DFT results

4H-silicon carbide, interstitial H next to Ga incorporated on the Si sublattice, 4H polytype, charge -1, spin 1/2, on the quasi-cubic site of Si, about Cs symmetry, nucleus: C with 3 Si at 1.85 to 1.87 Å, 1 Ga at 2.01 Å and 1 H at 2.07 Å, 2.07 Å from the atom with the most spin, mean of 2 alike; HSE (remark: this charge is never the stable one); A(¹³C) principal value (smallest in magnitude) 24.5 MHz; ¹³C hyperfine principal value A_2 (intermediate in magnitude) 24.6 MHz; largest-magnitude principal component of the carbon-13 HFC tensor 38.8 MHz; core-polarization contribution to the ¹³C isotropic hyperfine coupling constant -3.90 MHz
diamond (carbon), substitutional Hg dopant, charge 0, spin 1, about C2v symmetry, nucleus: C with 4 C at 1.50 to 1.57 Å, 1.5 Å from the atom with the most spin, mean of 2 alike; HSE; A(¹³C) principal value (smallest in magnitude) -6.28 MHz; ¹³C hyperfine principal value A_2 (intermediate in magnitude) -7.81 MHz; largest-magnitude principal component of the carbon-13 HFC tensor -9.24 MHz; core-polarization contribution to the ¹³C isotropic hyperfine coupling constant 0.45 MHz